| crystal | space group | system | functional | average DOS within approximately ±0.4 eV of the Fermi level [states/eV per atom] |
|---|---|---|---|---|
| C40 niobium disilicide | P6₄22 | Nb-site Cr (CrNb), x_Cr = 16.7% | r2SCAN+rVV10 | 0.343 |